Ru(EtCp)2 adsorbed on Ru(10-15) precovered with 1.2 (EtCp) per nm², slab cell with a surface area of 1.69 nm²; rev-vdW-DF2 (remark: an adsorbed state may be short-lived); shortest bond from adsorbate Ru to surface Ru: 2.51 Å; shortest bond from adsorbate C to surface Ru: 2.15 Å; longest C-C bond length within the adsorbate: 1.54 Å; longest Ru-C bond length within the adsorbate: 2.40 Å